Calculated properties

Crystal  Space group  Theory  Mean distance from the Ta site to its 6 nearest neighbours [Å]
ordered Nb$_{0.25}$Ta$_{0.75}$O$_{2}$  C2/m, monoclinic  DFT (PBEsol)  2.040